ZnGeTi2O6 (space group R3), -3% biaxial strain in the (0001) plane, other dimensions held; DFT (r2SCAN); computed lowest direct bandgap 1.630 eV
rhombohedral Sr2N (strontium subnitride) (space group R-3m); PBE+D3(BJ); volume 28.6 Å^3/atom
TaSiC2 (space group P3m1); DFT (PBE); electronic DOS in a window of about ±0.2 eV centered on the Fermi energy 0.217 states/eV per atom; arithmetic mean of the Voigt and Reuss shear moduli 89.06 GPa; Hill Young's modulus E_H 233.1 GPa; elastic stiffness c11 367.8 GPa; elastic stiffness c12 107.0 GPa; elastic stiffness c13 120.0 GPa
Zn2CrGe2 (space group Imm2); BLYP (remark: doubtful: it relaxed to a cell whose proportions differ from the given one's by over 8%); formation enthalpy 0.15 eV per atom
monoclinic MgZnSi2O6 (space group Cm); rigid-ion Morse (force field); lowest q = 0 optical phonon frequency ν_opt (minus sign if imaginary) -164.1 cm-1
Mg4GeSiO8 (space group P3m1), +0.75% biaxial strain in the (10-10) plane; SevenNet-l3i5 (machine-learned potential); energy relative to the unstrained structure 0.925 meV per atom; average in-plane stress (tensile positive) 1.770 GPa
wurtzite CuCl (space group P63mc), +1% biaxial strain in the (0001) plane, other dimensions held; GW (G₀W₀@LDA); computed lowest direct bandgap 1.530 eV; vs experiment: unstrained CuCl (F-43m): band gap = 3.3 eV (approximate)
rock-salt MgSe (space group Fm-3m); DFT (PBE); average high-frequency dielectric constant 6.574; directionally averaged long-wavelength refractive index 2.564; Δn (n_e − n_o) 0.000; vs experiment: electronic permittivity = 5.9 (rock salt), refractive index = 2.44 (rock salt, at 589 nm)